## Ag6RuF12 in R-3
r²SCAN results
K0: 49 GPa

## Zr3Ni4Sb2As2 in I-42m
r²SCAN results
K0: 122 GPa

## PbNi3(P2O7)2 in P21/c
r2SCAN+U results
K0: 107 GPa

## Ba2GaBiAs in P21/m
r2SCAN+rVV10 results
K0: 24 GPa